First-principles data

Calculations on the H_i defect in zinc-blende GaP (space group F-43m, no. 216) (charge 0, spin 1/2, about C3v symmetry, nucleus: P with 4 Ga at 2.35 to 2.36 Å, 4.52 Å from the atom with the most spin, mean of 6 alike) with HSE06 (remark: this charge is never the stable one) yield an integrated spin magnetization in the atom's Voronoi volume of 0.006 electrons, a spin-up minus spin-down s occupation in the atom's PAW sphere of 0.001 electrons and a p contribution to the site's PAW-sphere spin magnetisation of 0.002 electrons.

Calculations on Fe on Si's site in Si2N2O (space group Cmc21) (charge -1, spin 5/2, about C1 symmetry, nucleus: Si with 1 O at 1.58 Å and 3 N at 1.73 to 1.74 Å, 3.18 Å from the atom with the most spin) with r2SCAN on HSE06 geometries yield an integrated spin magnetization in the atom's Voronoi volume of 0.015 electrons.

Calculations on the Ni_Si defect in diamond cubic Si (space group Fd-3m, no. 227) (charge +1, spin 1/2, about C3v symmetry, nucleus: Si with 1 Ni at 2.29 Å and 3 Si at 2.35 to 2.39 Å, 2.29 Å from the atom with the most spin, mean of 3 alike) with DD-PBE0 on HSE06 geometries (remark: sensitive to the k-mesh) yield an integrated spin magnetization in the atom's Voronoi volume of 0.034 electrons.

Calculations on F on O's site next to interstitial H in monoclinic HfO2 (space group P21/c) (charge -1, spin 1/2, on the O site with 3 Hf at a mean 2.08 Å, about C1 symmetry, nucleus: Hf with 7 O at 2.07 to 2.30 Å, 3.25 Å from the atom with the most spin) with PBEsol on HSE06 geometries (remark: this charge is never the stable one) yield an integrated spin magnetization in the atom's Voronoi volume of 0.175 electrons.

With PBEsol on HSE06 geometries, we obtain for the P_Ge–V_Si center in zinc-blende SiGe (space group F-43m, no. 216) (an ordered alloy, charge -1, spin 1, about C3v symmetry, nucleus: P with 3 Si at 2.30 Å, part of the defect, 3.72 Å from the atom with the most spin) (remark: the ground state is unsure) an integrated spin magnetization in the atom's Voronoi volume of 0.014 electrons.

With r2SCAN on HSE06 geometries, we obtain for the Si_Ga–V_Ga center in alpha-GaN (charge 0, spin 1, about C1 symmetry, nucleus: Si with 4 N at 1.70 to 1.80 Å, part of the defect, 5.15 Å from the atom with the most spin) (remark: the ground state is unsure) an integrated spin magnetization in the atom's Voronoi volume of 0.000 electrons.

Calculations on the B_Si–Sn_Si center in quartz (SiO2) (space group P3221, no. 154) (charge 0, spin 1/2, about C1 symmetry, nucleus: Si with 4 O at 1.60 to 1.62 Å, 3.44 Å from the atom with the most spin) with PBEsol on HSE06 geometries yield an integrated spin magnetization in the atom's Voronoi volume of 0.000 electrons.

With r2SCAN on HSE06 geometries, we obtain for the Sn_Zn defect in B4 ZnO (charge +1, spin 1/2, about C3v symmetry, nucleus: Sn with 4 O at 2.01 to 2.02 Å, part of the defect and with the most spin) (remark: probably depends on the cell's size) an integrated spin magnetization in the atom's Voronoi volume of 0.131 electrons.

With r2SCAN on HSE06 geometries, we obtain for the C_i defect in diamond (C) (charge -1, spin 1/2, about C2v symmetry, nucleus: C with 4 C at 1.41 to 1.58 Å, 1.41 Å from the atom with the most spin, mean of 2 alike) an integrated spin magnetization in the atom's Voronoi volume of -0.007 electrons.

With PBEsol on HSE06 geometries, we obtain for the O_C–P_Si center in 4H-SiC (space group P63mc, no. 186) (4H polytype, charge +2, spin 1/2, on the hexagonal site of C and the quasi-cubic site of Si, about Cs symmetry, nucleus: Si with 4 C at 1.87 to 1.91 Å, 2.91 Å from the atom with the most spin) an integrated spin magnetization in the atom's Voronoi volume of 0.028 electrons.

With PBEsol on HSE06 geometries, we obtain for the Mg_Al–H_i center in corundum (Al2O3) (charge +1, spin 1/2, about C1 symmetry, nucleus: Al with 6 O at 1.84 to 2.05 Å, 1.99 Å from the atom with the most spin) (remark: this charge is never the stable one) an integrated spin magnetization in the atom's Voronoi volume of -0.004 electrons.

With r2SCAN on HSE06 geometries, we obtain for the N_O defect in zircon-type ZrSiO4 (charge 0, spin 1/2, about Cs symmetry, nucleus: Si with 3 O at 1.62 Å and 1 N at 1.71 Å, 1.71 Å from the atom with the most spin) an integrated spin magnetization in the atom's Voronoi volume of 0.010 electrons.